With HSE06, we obtain for RaZrO3 (space group Pm-3m) a computed energy gap of 4.68 eV.
With r2SCAN+U+rVV10, we obtain for Zn2Mo3O8 (space group P63mc) a bulk modulus of 197 GPa.
Calculations on Sn2(AsO4)(PO4)(OH)2·2H2O (space group P1) with r2SCAN yield a volume per atom of 10.3 Å^3/atom.
Calculations on ScZrNi (space group P4/mbm) with r2SCAN yield a formation enthalpy of -0.26 eV atom⁻¹.